First-principles data

Calculations on an In atom (bonded to 6 O; 3.75 Å from the defect) at an O vacancy (charge +2; the missing O was bonded to 4 In; nearest metals In at 2.1 Å, In at 2.3 Å, In at 2.5 Å, In at 2.6 Å and In at 3.3 Å) in amorphous In-Zn-O with In:Zn = 2:1 with HSE06 on r2SCAN geometries (remark: such values missed their lab check, which had only other elements; a learned potential made the glass) yield a C_Q (e²qQ/h) of ¹¹⁵In of -142 MHz.
With LAK on r2SCAN geometries, we obtain for an In atom (bonded to 5 O; 2.77 Å from the defect) at an O vacancy holding two H (charge +2; as one H on metal and a hydroxyl; the missing O was bonded to 4 In; nearest metals In at 2.1 Å, In at 2.1 Å, In at 2.4 Å, In at 2.6 Å and In at 3.5 Å) in amorphous form of In₂O₃ (remark: such values missed their lab check, which had only other elements; a learned potential made the glass) a C_Q (e²qQ/h) of ¹¹⁵In of -171 MHz.
With r²SCAN, we obtain for an In atom (bonded to 6 O; 3.58 Å from the defect) at interstitial H (charge -1; as H on metal; nearest metals In at 1.8 Å, In at 2.0 Å, In at 2.1 Å, Ga at 3.2 Å and In at 3.5 Å) in amorphous In-Ga-O with In:Ga = 2:1 (remark: such values missed their lab check, which had only other elements; a learned potential made the glass; usually not the lowest form at this charge) a C_Q (e²qQ/h) of ¹¹⁵In of 273 MHz and a quadrupolar asymmetry of 0.69.
Calculations on an In atom (bonded to 6 O; 2.87 Å from the defect) at interstitial H (charge +1; as a hydroxyl; nearest metals In at 2.7 Å, Zn at 2.7 Å, Zn at 2.8 Å, In at 2.8 Å and In at 2.9 Å) in amorphous In-Ga-Zn oxide (In:Ga:Zn = 4:1:1) with HSE06 on r2SCAN geometries (remark: such values missed their lab check, which had only other elements; a learned potential made the glass) yield a C_Q (e²qQ/h) of ¹¹⁵In of 278 MHz.
Calculations on an In atom (bonded to 4 O at 2.03 to 2.12 Å) in amorphous In-Zn oxide (In:Zn = 5:1) (defect-free, quenched sample 7) with LAK on r2SCAN geometries (remark: such values missed their lab check, which had only other elements; a learned potential made the glass) yield a C_Q (e²qQ/h) of ¹¹⁵In of 303 MHz.